Calculated properties

With r2SCAN+rVV10, we obtain for CaGe2F6 (P21/c) a magnetization M of 0.00 μB/atom. Calculations on KSnBiAs2 (P3m1) with the learned potential PET-MAD yield an energy of the lowest competing structure found relative to the crystal (both relaxed with a machine-learned potential only) of -5 meV per atom. With r2SCAN+U, we obtain for MnPtI₆ (No. 149) a magnetization M of 0.00 μB/atom. Calculations on Li₄Pd₂SiAs (No. 115) with r2SCAN, for the best-conducting or the mean polarisation yield an Epl of the lowest plasmon mode (best-conducting or average polarization) of 2.56 eV. With DFT-PBEsol, we obtain for La₃AlO (No. 221) a fully quasi-harmonic average linear thermal expansivity at 300 K using the PBEsol functional of 9.9 ppm/K, a PBEsol percentage of the other modes' thermal expansion cancelled at 300 K by phonons that stiffen on expansion of 0.0 % and a magnitude of the PBEsol isochoric thermal pressure coefficient γV at 300 K of 2.05 MPa/K. Calculations on MgSbSe₂I (No. 12) with r2SCAN+rVV10 yield a magnetization M of 0.00 μB/atom. Calculations on Cs₂LiBiCl₆ (No. 225) with DFT-r2SCAN yield an electronic contribution to the dielectric constant of 3.20. With DFT-r2SCAN, we obtain for CsAu₃Se₂ (No. 164) an electronic contribution to the dielectric constant of 6.07. With DFT-r2SCAN, we obtain for SrCd₂As₂ (No. 164) an electronic contribution to the dielectric constant of 11.24. With DFT-r2SCAN, we obtain for Ag₂YBiS₄ (No. 166) a maximum eigenvalue of the hole effective-mass tensor of 1.02 m0, a VB1–VB2 splitting at the VBM of 0.73 eV and a p-type Fermi surface complexity factor Nv*K* of 17.7. Calculations on MoBeGa2 (I4/mmm) with DFT-r2SCAN yield a ρ of 7.67 g/cm³, a decomposition energy (negative if stable) of 57 meV per atom, a cohesive energy per atom of 3.95 eV atom⁻¹ and a density of states at the Fermi energy of 0.07 per eV per atom. Calculations on Ba₄Mo₈N₁₇ (No. 149) with DFT-PBEsol yield a calculated band gap Eg of 0.00 eV. Calculations on YCdSb (No. 129) with DFT-r2SCAN yield a width of the hyperbolic energy window of 0.00 eV, a chroma C* of 2, a CIELAB lightness of 74, a color coordinate a* of -1, a b* value of -2 and a smallest principal value of ħω_p of 3.46 eV. With DFT-HSE06, we obtain for CdGaPS (No. 9) an average volume per atom of 22.8 A^3/atom. Calculations on BaTeO₃ (No. 11) with DFT-r2SCAN yield a heavier-carrier mean m* of 2.21 m0 and a ⟨m*⟩(heavier carrier)/⟨m*⟩(lighter carrier) of 1.33. With DFT-r2SCAN, we obtain for Au₄Al (No. 198) a ρ of 15.93 g/cm³, a decomposition energy (negative if stable) of -12 meV per atom, a cohesive energy per atom of 3.67 eV atom⁻¹ and a density of states at the Fermi energy of 0.28 per eV per atom. When Au4Al (cubic) is measured, the density is 16.38 g/cm³ (X-ray density from lattice constant). Calculations on OsSb₂ (No. 58) with r2SCAN+rVV10 yield a m*_DOS,e of 1.18 m0, an effective electron mass mn* in the direction of lowest mass of 0.49 m0, an electron effective mass in the heaviest direction of 1.49 m0, an interband spacing to the next-higher band at the electron band edge of 0.93 eV, a valence-band DOS effective mass of 0.83 m0 and a hole effective mass in the lightest direction of 0.39 m0. Calculations on ThPtIn (P-62m) with phonons alone in PBEsol, at 300 K yield an electronic mean free path ℓ at T = 300 K of 7.3 nm. With DFT-r2SCAN, we obtain for MoTcRh2 (I-4m2) a ρ of 11.66 g/cm³, a cohesive energy per atom of 5.78 eV atom⁻¹ and a density of states at the Fermi energy of 0.992 per eV per atom. With DFT-r2SCAN, we obtain for BaMn₂BiSb (No. 63) a maximum local moment m_max of 4.20 μ_B, a saturation magnetization of 0.00 T and an energy advantage of parallel spin alignment over the best alternative arrangement of -280 meV per magnetic atom. Calculations on Ni₃Pd₃Ge₂Si (No. 189) with phonons alone in PBEsol, at 300 K yield an electronic mean free path ℓ at T = 300 K of 11.7 nm. Calculations on ψ-Au₃In₂ with r2SCAN+rVV10 yield a formation energy of -0.20 eV atom⁻¹. Calculations on K₂PdC₂ (No. 164) with DFT-r2SCAN yield a ρ of 2.91 g/cm³, a decomposition energy (negative if stable) of -25 meV per atom and a cohesive energy per atom of 4.27 eV atom⁻¹. With DFT-HSE06, we obtain for LiZn3SbSe2 (Imm2) an average volume per atom of 22.6 A^3/atom.